DFT results

Q: What does LAK on r²SCAN geometries give for an O atom (bonded to 2 In, 1 Ga and 1 Zn at 1.85 to 2.30 Å) in amorphous InGaZnO4 of low density (5.53 g/cm³) (defect-free, quenched sample 8) (remark: such values missed their lab check; a learned potential made the glass)?
A: The quadrupole coupling C_Q of ¹⁷O is 3.38 MHz.